Simulation summary

Compound; Symmetry; System; Theory; Remark; Energy of cleavage [J m⁻²]
monoclinic hafnium zirconium sulfide HfZrS4; C2/m, No. 12; atomically thin sheet, 2-layer-thick film; MACE-MPA-0+D3(BJ) (machine-learned potential); -; 0.40
WSSe; P3m1; sheet, 1 layer; PET-OMat-S+D3(BJ) (machine-learned potential); -; 0.55
monoclinic MoSeTe; Cm, No. 8; atomically thin sheet, 2-layer-thick film; PET-OMAD-S+D3(BJ) (machine-learned potential); -; 0.99
MgPbO2; P4mm; sheet, 1 layer; PBE+D3(BJ); -; 0.32
monoclinic vanadium tin sulfide VSnS4; P2/m, No. 10; atomically thin sheet, 2-layer-thick film; vdW-DF-cx; -; 0.42
1T-hafnium disulphide; -; atomically thin sheet, 5-layer-thick film; PET-OMAD-S+D3(BJ) (machine-learned potential); -; 0.70
CuSnO2; P4mm; sheet, 3 layers; DFT-LDA; doubtful; 0.44
orthorhombic tungsten molybdenum oxide WMoO6; Pmn21, No. 31; atomically thin sheet, 1 layer thick; rev-vdW-DF2; -; 0.29
orthorhombic magnesium tin oxide MgSn2O3; Cmc21, No. 36; atomically thin sheet, 2-layer-thick film; PBE+D3(BJ); -; 0.35
In4TeSeS2; Cm; sheet, 2 layers; r2SCAN+D3(BJ); -; 0.24
rhombohedral In2SeS; R3m, No. 160; atomically thin sheet, 3-layer-thick film; PBE+D3(BJ); -; 0.32
HfSTe; P3m1; sheet, 4 layers; PBE+D3(BJ); -; 0.46